Simulation summary

[PBEsol] CaCu3 [R-3m]: formation energy from the elements = -0.05 eV atom⁻¹
[BLYP] GaIn6Se3Te4 [Cm]: density of states N(E) averaged over approximately E_F ± 0.4 eV = 0.408 states/eV per atom
[LDA] rubidium lithium chromium iodide Rb2LiCrI6 [P-3m1]: net spin moment = 0.30 μB per atom
[HSE06] indium gallium aluminum antimonide In2GaAl3Sb6 [P-4m2], neutral interstitial F, 24-site supercell: calculated max. energy gap near E_F = 0.881 eV, calculated energy gap between occupied and unoccupied states = 0.000 eV